First-principles data

* Ba2YNbO6 [Fm-3m], +1.5% biaxial strain in the (001) plane: r2SCAN meta-GGA theoretical density 5.928 g/cm³, ⟨dNN⟩ 2.225 Å, shortest center-to-vertex distance in the Ba coordination polyhedron 3.005 Å, longest Ba–X distance (X = first-shell neighbor) 3.038 Å, lattice strain Δd/d0 of the (001) planes -0.733 %; vs measured: unstrained Ba2YNbO6 (Fm-3m): density 6.11 g/cm³
* Ca₂AsVO₆ [I4/m]: DFT (PBE) (remark: doubtful: the run may have ended in a false, metastable or unconverged electronic or spin state) theoretical density 4.511 g/cm³, ⟨dNN⟩ 2.005 Å, unit cell dimension a 5.353 Å, unit-cell parameter c 7.759 Å, mean distance between the arsenic site and the 6 closest atoms 1.892 Å
* RbNbS₃ [Amm2]: DFT (PBEsol) theoretical density 3.866 g/cm³, ⟨dNN⟩ 2.496 Å, unit cell dimension a 4.668 Å, unit-cell parameter b 6.963 Å, unit-cell parameter c 7.256 Å, avg. 1NN shell distance (S site) 2.332 Å
* Ba2SbI [P4/mmm]: DFT (PBE) theoretical density 4.810 g/cm³, ⟨dNN⟩ 3.508 Å, unit cell dimension a 5.075 Å, unit-cell parameter c 7.015 Å, mean distance between the barium site and the 6 closest atoms 3.562 Å